Calculated properties

With LAK on r2SCAN geometries, we obtain for a Zn atom (bonded to 4 O; 3.52 Å from the defect) at an O vacancy (charge +2; the missing O was bonded to 3 In and 1 Zn; nearest metals In at 2.2 Å, In at 2.4 Å, In at 2.8 Å, In at 3.3 Å and Zn at 3.5 Å) in low-density amorphous structure of InGaZnO4 at 5.53 grams per cubic centimetre (remark: such values missed their lab check; a learned potential made the glass; includes a lasting rearrangement of the glass; the sign means little, as η is near 1) a ⁶⁷Zn quadrupole coupling C_Q (eQV_zz/h) of -21.3 MHz.

Calculations on a Zn atom (bonded to 4 O at 1.90 to 2.02 Å) in amorphous mixed oxide of indium, gallium and zinc in the atomic proportions 4:2:3 (defect-free, melt-quenched sample 5) with LAK on r2SCAN geometries (remark: such values missed their lab check; a learned potential made the glass) yield a ⁶⁷Zn quadrupole coupling C_Q (eQV_zz/h) of -15.3 MHz.

With LAK on r2SCAN geometries, we obtain for a Zn atom (bonded to 4 O at 1.96 to 2.03 Å) in amorphous indium-zinc oxide (1:3 In:Zn) (defect-free, melt-quenched sample 1) (remark: such values missed their lab check; a learned potential made the glass) a ⁶⁷Zn quadrupole coupling C_Q (eQV_zz/h) of 38.1 MHz.

Calculations on a Zn atom (bonded to 4 O; 3.85 Å from the defect) at an O vacancy (charge 0; the missing O was bonded to 2 Ga and 2 Zn; nearest metals Ga at 1.4 Å, Ga at 1.6 Å, Zn at 2.1 Å, Zn at 2.5 Å and Zn at 3.3 Å) in amorphous mixed oxide of indium, gallium and zinc in the atomic proportions 1:3:6 with r2SCAN (remark: such values missed their lab check; a learned potential made the glass) yield a ⁶⁷Zn quadrupole coupling C_Q (eQV_zz/h) of 24.6 MHz and an electric-field-gradient (EFG) asymmetry η of 0.45.